Calculated properties

formula; space group; method; incompressibility [GPa]
IrIn3; Cmcm; PET-OMAD-S (machine-learned potential); 97
Pt7Zn2; P-31m; PET-OMAD-S (machine-learned potential); 229